DFT results

formula, space group, system, theory, remark, result
Bi1 Cd1 Sb1, "P1, #1", "neutral Bi on the Cd site (BiCd) (site 2 of 2), 36-site supercell, all Δμ = 0 relative to the elemental phases", r²SCAN+D3(BJ)-ATM, -, formation energy E_f 0.17 eV
Al4 Ni3 Pt1, "I4/mmm, #139", "neutral Al on the Pt site (AlPt), 32-site supercell, all Δμ = 0 relative to the elemental phases", rev-vdW-DF2, doubtful: it includes the strain energy of another functional's geometry, formation energy E_f 2.40 eV
Ba1 F6 V1, "R-3, #148", "(11-20) slab, thickness t = 3.7 Å", PBEsol, -, ionization energy 5.35 eV
Hf1 S1 Te1, "P3m1, #156", "2D form, thickness 1 layer", r²SCAN+D3(BJ), -, nearest-neighbor distance averaged over all atoms 2.658 Å; geometric thickness (center to center of the outermost atoms) 3.154 Å; unit-cell parameter a 3.806 Å
Mn2Ni3Ge, R-3m, "neutral Ni-on-Ge antisite, 24-atom cell, from the pure elements", r²SCAN, -, formation energy E_f 1.01 eV
Mo5 S3 Se7, "Cm, #8", "2D form, thickness 1 layer", rVV10, -, CBM effective mass 0.55 m_0
MgZn6O7, R3m, "neutral H interstitial, 42-atom cell, from the pure elements", SOGGA, doubtful: it includes the strain energy of another functional's geometry, formation energy E_f 1.11 eV
Ag1 P1 S1, "Pnma, #62", -, SevenNet-0 (machine-learned potential), -, lowest zone-center optical phonon frequency (negative if imaginary) 19.77 cm-1